{"compound": "monoclinic HfO2(001) slab supported on non-crystalline SiO2", "system": "Hf atom (bonded to 6 O at 2.02 to 2.22 Å; 2.4 Å from the defect's centre; 1.5 Å into the monoclinic HfO2 from the interface) at an O vacancy (charge -1; spin moment 1 μB; 0.2 Å into the monoclinic HfO2 from the interface) in a stack", "method": "PBEsol ΔSCF on HSE06 geometries", "remark": "atoms' shifts narrowly missed their lab check; one small model of the interface; the frozen core made Hf's shifts 21% too large in test molecules", "initial-state Hf 4f binding energy shift relative to the same atom in the defect-free structure [eV]": -0.74, "core-hole screening contribution to the Hf 4f shift with respect to the same atom in the absence of the defect [eV]": -0.45}